Task: estimate the r2SCAN meta-GGA result for a (110)-oriented surface of Co-Pt compound Co2Pt3 (I4/mmm, tetragonal) (5.7 Å film).
Answer: work function 5.21 eV

Q: What does r2SCAN meta-GGA give for a (010)-oriented surface of Cr-Pd-Au compound CrPd2Au6 (C2/m, monoclinic) (6.0 Å film) (remark: not the ground state)?
A: The work function is 4.99 eV.

Task: estimate the r2SCAN meta-GGA result for the (001) surface of MnAlSi (P4/nmm) (17.1 Å film) (remark: doubtful).
Answer: work function 4.79 eV

Q: What does HSE06 hybrid DFT give for a (001) film of Fe-Ni compound FeNi2 (about 9 Å thick, with Pt for the outermost Fe) (remark: doubtful)?
A: The work function is 4.70 eV.

Q: What does r2SCAN meta-GGA give for a (110)-oriented surface of Co-Ga compound Co7Ga3 (C2/m, monoclinic) (7.6 Å film) (remark: doubtful)?
A: The work function is 4.48 eV.

Q: What does DFT-LDA give for the (010) surface of TiCoAs (Pnma) (5.5 Å film)?
A: The work function is 4.39 eV.

Task: estimate the r2SCAN meta-GGA result for a (110)-oriented surface of Hf-Cu-Zn compound Hf4CuZn3 (P4/mmm, tetragonal) (4.6 Å film).
Answer: work function 4.02 eV

Task: estimate the DFT-LDA result for a (100)-oriented surface of Mo-Ag compound Mo5Ag (P2/m, monoclinic) (10.7 Å film).
Answer: work function 4.28 eV

Q: What does DFT (PBEsol) give for a (100)-oriented surface of schreibersite (Fe2NiP) (8.9 Å film)?
A: The work function is 4.62 eV.

Q: What does SG4 give for a (11-20)-oriented surface of calcium platinum arsenide CaPtAs (P-6m2, hexagonal) (8.4 Å film)?
A: The work function is 3.75 eV.

Q: What does r2SCAN meta-GGA give for the (100) surface of Pt2Pd3Zn2 (C2/m) (13.1 Å film)?
A: The work function is 4.78 eV.

Q: What does DFT (PBEsol) give for the (10-10) surface of Sc4PtNi2Au (R-3m) (3.9 Å film)?
A: The work function is 3.21 eV.

Q: What does HISS give for a (100)-oriented surface of zirconium gold carbide Zr2AuC (Cmcm, orthorhombic) (8.1 Å film)?
A: The work function is 3.45 eV.

Q: What does DFT (PBEsol) give for a (11-20)-oriented surface of lithium chromium selenide LiCrSe2 (R-3m, rhombohedral) (7.3 Å film)?
A: The work function is 4.58 eV.

Task: estimate the DFT (PBEsol) result for a (10-10)-oriented surface of barium molybdenum selenide BaMo3Se3 (P63/m, hexagonal) (7.7 Å film).
Answer: work function 2.62 eV

Q: What does r2SCAN meta-GGA give for a (010) film of LiFePb2O6 (about 8 Å thick (on the ordered crystal's own axes)) (remark: not the ground state)?
A: The work function is 5.20 eV.

Task: estimate the DFT (PBEsol) result for a (110)-oriented surface of Ta-W compound Ta3W5 (P4/mmm, tetragonal) (6.8 Å film).
Answer: work function 4.85 eV

Task: estimate the HSE06 hybrid DFT result for a (10-10) film of Sc-Rh-Cu compound Sc3RhCu2 (about 8 Å thick ({211} on the underlying cubic axes), with Ni for the outermost Cu).
Answer: work function 3.24 eV

Task: estimate the DFT (PBEsol) result for the (101) surface of Fe2Ir3Zn (P4/mmm) (7.8 Å film).
Answer: work function 4.61 eV

Q: What does HSE06 hybrid DFT give for a (100)-oriented surface of barium gold silicide BaAu3Si (I4mm, tetragonal) (4.7 Å film)?
A: The work function is 3.26 eV.

Task: estimate the r2SCAN meta-GGA result for a (10-10)-oriented surface of Mg-Sc-In compound MgSc3In2 (P-3m1, trigonal) (4.3 Å film).
Answer: work function 3.67 eV

Task: estimate the r2SCAN meta-GGA result for the (001) surface of CaMg4Au2 (P42/mnm) (11.1 Å film).
Answer: work function 3.68 eV

Q: What does r2SCAN meta-GGA give for a (001) film of Ni3GeSi2 (about 8 Å thick ({101} on the underlying tetragonal axes), with Pt for the outermost Ni)?
A: The work function is 4.98 eV.

Q: What does vdW-DF2 give for a (101)-oriented surface of Y-Ru-Au compound Y3RuAu2 (P4/mmm, tetragonal) (9.9 Å film)?
A: The work function is 3.68 eV.